Calculations on a (110)-oriented film of ordered W0.5Mo0.5Ge2 (roughly 9 Å in thickness, outermost Mo sites occupied by Ta) with PBEsol+DMFT yield a theoretical band gap of 0.00 eV.

Calculations on ordered Ba0.5Ca0.5O10 [I4/mmm] with GAM yield a theoretical band gap of 0.00 eV.

With SOGGA, we obtain for a (010) slab of ordered In0.8Ga0.2As0.6Sb0.4 [Cm] (8.7 Å slab) a theoretical band gap of 0.86 eV.

Calculations on the lead oxide Pb2O3 [Pnma] with HSE06 yield a theoretical band gap of 1.17 eV.

Calculations on the (100) surface of Ba2SrCl6 [Immm] (10.1 Å film) with HISS yield a theoretical band gap of 6.54 eV.

Calculations on Ba4SeTe3 [Cmmm] with LDA yield a theoretical band gap of 1.53 eV.

With HSE06+D3(BJ), we obtain for a sheet of Pt3TeS2Se3 [Cm] (1 layer) a theoretical band gap of 1.84 eV.

With r2SCAN, we obtain for a (010) slab of ordered Sn0.5Ge0.25Si0.25 [Pm] (6.4 Å layer with hydrogen surface passivation) a theoretical band gap of 2.01 eV.

With EV93, we obtain for a (100) slab of WSi2C3 [Imm2] (7.6 Å slab) a theoretical band gap of 0.00 eV.

Calculations on the calcium manganese oxide Ca2MnO3 [Immm] with HSE06 yield a theoretical band gap of 3.27 eV.

Calculations on a (110) slab of rubidium platinum hydride Rb2PtH6 [Fm-3m] (8.9 Å slab) with sX-LDA yield a theoretical band gap of 4.24 eV.

With PBEsol, we obtain for a (100) slab of potassium sodium cadmium fluoride K2NaCdF6 [I4/m] (9.0 Å slab) a theoretical band gap of 0.00 eV.

With HSE06, we obtain for ordered MgSi0.5Ge0.5P0.5As1.5 [P1] a theoretical band gap of 1.95 eV.

With HSE06+D3(BJ), we obtain for SnSTe [P2_1/c] a theoretical band gap of 1.78 eV.

Calculations on a (10-10)-oriented film of BaGa5 intermetallic (roughly 8 Å in thickness, outermost Ga sites occupied by Pt) with HSE06 yield a theoretical band gap of 0.00 eV.

Calculations on a (10-10) slab of VAu3 intermetallic [P6_3/mmc] (9.9 Å slab) with PBEsol (remark: not the ground state) yield a theoretical band gap of 0.00 eV.

With SCAN+rVV10, we obtain for a (010)-oriented film of titanium gallium germanide Ti2GaGe3 (film thickness ~11 Å, plane indexed on the ordered lattice) a theoretical band gap of 0.00 eV.

With HSE06, we obtain for a (110) film of Sc4RhGa3 (about 9 Å thick) a theoretical band gap of 0.00 eV.

Calculations on ordered MoS1.2Se0.8 [Cm] with HSE06+D3(BJ) yield a theoretical band gap of 1.41 eV.

Calculations on the (001) surface of KLiCu2Cl4 [I222] (8.0 Å film) with HISS yield a theoretical band gap of 4.76 eV.

With HSE06, we obtain for the barium bismuth oxide BaBi2O6 [P-31m] a theoretical band gap of 2.95 eV. Measurements on BaBi2O6 (P-31m) find a band gap of 1.93 eV (PbSb2O6 type).

Calculations on a (010) slab of Al2PN [Cm] (15.6 Å slab) with PBEsol yield a theoretical band gap of 2.22 eV.

Calculations on a (010) slab of CoCu7 intermetallic [P2_1/m] (3.7 Å slab) with r2SCAN yield a theoretical band gap of 0.00 eV.

With r2SCAN, we obtain for La3Co intermetallic [Pnma] a theoretical band gap of 0.00 eV. Experimentally, La3Co (Pnma) has a band gap of 0 eV (D0_11, a metal, no gap).